DFT results

compound & symmetry & case & method & remark & result \\
\hline
monoclinic zirconia & P2$_1$/c, No. 14 & aluminum substitutional on zirconium next to a scandium substitutional on zirconium, charge -1, spin 1/2, about C1 symmetry, nucleus: Sc with 7 O at 2.06 to 2.37 Å, part of the defect, 2.37 Å from the atom with the most spin & DD-PBE0 on HSE06 geometries & transition-metal guests' couplings missed their lab check; this charge is never the stable one & isotropic ⁴⁵Sc hyperfine coupling constant A$_{iso}$ -9.00 MHz; anisotropic hyperfine constant b of ⁴⁵Sc (A∥ = a + 2b) 0.33 MHz \\
the reaction SiH3CH3* → CH3* + SiH3* on Co/Si-terminated CoSi(100) precovered with 3.4 CH2CHCH2 per nm² & - & 1.17 nm² cell & harmonic transition-state theory on RPBE//rev-vdW-DF2 & the layer rearranges into a higher form than its reference, and a lower one may exist & log₁₀(k_−1/s⁻¹), reverse step, per site with θ = 1 for each reacting adsorbate, T = 300 °C 4.6; log10 of the reactive sticking coefficient at 300 °C, neglecting site blocking by the layer -22.5 \\